{"formula": "PtSi5C5Sn", "sg": "P3m1", "case": "+2.4% uniaxial strain along [1-100]", "xc": "PBEsol", "mean lateral strain ε_lat [%]": -0.476}
{"formula": "β-PdZn", "sg": "P4/mmm", "case": "-0.8% uniaxial strain along [001]", "xc": "PBEsol", "mean lateral strain ε_lat [%]": 0.332}